CaAg2P4O12 (space group P4/nbm) by r²SCAN => CBM effective mass 0.50 m_e
GaNbY (space group No. 129) by r²SCAN => incompressibility 88 GPa
Y2Zn4Ga3Al (space group P-4m2) by r²SCAN => average Bader charge of Y 1.65 e, average Bader charge of Zn -0.60 e, average Bader charge of Ga -0.63 e, average Bader charge of Al 0.97 e
Mg₃CaCs₄F₁₂ (space group No. 166) by r²SCAN => mean Bader basin volume V_Bader of Cs 31.9 Å3, mean Bader basin volume V_Bader of Ca 11.7 Å3, mean Bader basin volume V_Bader of Mg 4.5 Å3, mean Bader basin volume V_Bader of F 15.2 Å3
Pt₃PdLa₄ (space group No. 25) by r²SCAN => average Bader charge of La 1.48 e, average Bader charge of Pd -1.26 e, average Bader charge of Pt -1.55 e
MnSbTe4 (space group C2/m) by HSE => calculated bandgap 0.0 eV
LaNi4Ge2 (space group I4/mcm) by r²SCAN => mean Bader basin volume V_Bader of La 20.6 Å3, mean Bader basin volume V_Bader of Ni 12.3 Å3, mean Bader basin volume V_Bader of Ge 16.3 Å3
Ac₃TlO₆ (space group No. 36) by r²SCAN => Tl 6s orbital occupancy per atom 0.8, band center ε_6s − E_VBM of occupied Tl states -5.06 eV, Tl 6p orbital occupancy per atom 0.8, band center ε_6p − E_VBM of occupied Tl states -2.14 eV, Ac 6d orbital occupancy per atom 1.1, band center ε_6d − E_VBM of occupied Ac states -1.69 eV
TiTe (space group I41md) by r²SCAN => calculated bandgap 0.0 eV
IrRu₄Hf₅ (space group No. 123) by r²SCAN => interband imaginary permittivity ε″ at 3 eV 16, interband imaginary permittivity ε″ at 5 eV 14
NbTaCSe₂ (space group No. 156) by r²SCAN+rVV10 => interband imaginary permittivity ε″ at 0.5 eV 32, interband imaginary permittivity ε″ at 0.75 eV 35, interband imaginary permittivity ε″ at 1 eV 29, interband imaginary permittivity ε″ at 1.25 eV 12, interband imaginary permittivity ε″ at 1.5 eV 9.3, interband imaginary permittivity ε″ at 2 eV 8.9
Au₃NiMg₄ (space group No. 123) by r²SCAN => principal component of the electric field gradient at the nickel site 0.30 ×10²¹ V/m², Ni quadrupolar asymmetry parameter ηQ 0.00, magnitude of the Ni quadrupole coupling constant 1.16 MHz, highest nuclear quadrupole resonance frequency of nickel 0.580 MHz
TiSr₂KCl₈ (space group No. 10) by r²SCAN+U+rVV10 => electron DOS effective mass 7.7 m_e, conduction-band effective DOS at 300 K 5.3e+20 cm^-3, CB1–CB2 separation within the CBM spin channel 0.01 eV, separation between the spin-up and spin-down conduction band minima 0.65 eV, effective mass of a hole (m*h) 6.4 m_e, hole DOS mass mdh 3.6 m_e
Zn₂Tl₃NaF₈ (space group No. 164) by r²SCAN => E above hull 62 meV atom⁻¹, cohesive energy of the solid 3.55 eV/atom, mass density 6.39 g/cm^3, formation enthalpy with spin-orbit coupling -2.268 eV/atom
MnNa₃H₇ (space group No. 42) by HSE => calculated smallest direct gap 2.72 eV
FrSb₂ (space group No. 12) by r²SCAN+rVV10 => atomic volume 44 Å³/atom
Rh₆Th₂B (space group No. 225) by r²SCAN => Th 6d orbital occupancy per atom 2.7, mean energy of the filled thorium 6d states measured from the Fermi level -3.00 eV, Th 5f orbital occupancy per atom 0.7, mean energy of the filled thorium 5f states measured from the Fermi level -2.18 eV, Rh 4d orbital occupancy per atom 8.2, mean energy of the filled rhodium 4d states measured from the Fermi level -2.50 eV
Ru₂CaB₂ (space group No. 15) by r²SCAN => interband imaginary permittivity ε″ at 0.5 eV 64, interband imaginary permittivity ε″ at 0.75 eV 34, interband imaginary permittivity ε″ at 1 eV 23, interband imaginary permittivity ε″ at 1.25 eV 19, interband imaginary permittivity ε″ at 1.5 eV 18, interband imaginary permittivity ε″ at 2 eV 15
GaMgLa (space group No. 62) by r²SCAN => interband imaginary permittivity ε″ at 0.5 eV 61, interband imaginary permittivity ε″ at 0.75 eV 52, interband imaginary permittivity ε″ at 1 eV 39, interband imaginary permittivity ε″ at 1.25 eV 34, interband imaginary permittivity ε″ at 1.5 eV 26, interband imaginary permittivity ε″ at 2 eV 22
ZnY₈Se₄S₃ (space group No. 166) by r²SCAN => real permittivity ε′ at 633 nm -3.5, ε″(633 nm) 7.0
Al₃PtLa (space group No. 62) by r²SCAN => D(EF) with spin-orbit interaction 0.36 per eV per atom, cohesive energy with SOC 4.83 eV/atom
IrNi₂Ta₂ (space group No. 127) by r²SCAN => average Bader charge of Ta 1.52 e, average Bader charge of Ni -0.91 e, average Bader charge of Ir -1.22 e
Y2FeNi2 (space group Immm) by r²SCAN => total magnetic moment per atom 0.0 μ_B/atom
Co₅NbMg₂B₂ (space group No. 127) by r²SCAN => calculated bandgap 0.0 eV
Ag5PSe4Br2 (space group Amm2) by r²SCAN+rVV10 => energy separation between the two highest valence bands 0.08 eV
β-GaS (space group P63/mmc) by r²SCAN+rVV10 => mean Bader basin volume V_Bader of Ga 15.6 Å3, mean Bader basin volume V_Bader of S 27.5 Å3
K2Li2NpSe4 (space group C2/m) by r²SCAN+rVV10 => K 3p orbital occupancy per atom 6.0, band center ε_3p − E_VBM of occupied K states -13.40 eV, Np 6d orbital occupancy per atom 2.3, Np 5f orbital occupancy per atom 3.9, band center ε_5f − E_VBM of occupied Np states -0.70 eV, Se 4p orbital occupancy per atom 4.9
PdCu4Zn (space group C2/m) by r²SCAN => principal component of the electric field gradient at the palladium site 1.86 ×10²¹ V/m², Pd quadrupolar asymmetry parameter ηQ 0.23, magnitude of the Pd quadrupole coupling constant 29.7 MHz, highest nuclear quadrupole resonance frequency of palladium 8.82 MHz, principal component of the electric field gradient at the zinc site -2.36 ×10²¹ V/m², Zn quadrupolar asymmetry parameter ηQ 0.43
C10H21ClN2O (space group P21) by r²SCAN+rVV10 shifted to the HSE06 gap => lowest photon energy with direct absorption coefficient α_dir ≥ 1 μm⁻¹ 4.03 eV, calculated excess of the optical onset over the energy gap 0.00 eV, lowest photon energy with direct absorption coefficient α_dir ≥ 10 μm⁻¹ 4.03 eV, direct-transition absorption coefficient α(589 nm) 0.00 per μm, ideal solar cell efficiency for a 0.5 μm thick absorber with direct absorption only 0.0 %
AuCuCaSr (space group No. 38) by r²SCAN => unscreened free-carrier plasma energy ħω_p 4.24 eV, unscreened plasma energy (minimum over polarisation directions) 3.50 eV, lowest volume plasmon energy Ep 8.59 eV, plasmonic figure of merit −ε′/ε″ at 633 nm 0.28, solar energy absorption of an opaque layer 38 %, visible light transmittance of a 10 nm film 37 %
Ru₄VNb₅ (space group No. 12) by r²SCAN => nearest-neighbour bond length d(Nb–Ru) 2.64 angstrom, closest Nb–Nb contact distance 2.70 angstrom, nearest-neighbour bond length d(Nb–V) 2.73 angstrom
Fe₁₇Ce₂C₃ (space group No. 166) by r²SCAN => μ_Ce -0.57 Bohr magnetons, μ_C -0.12 Bohr magnetons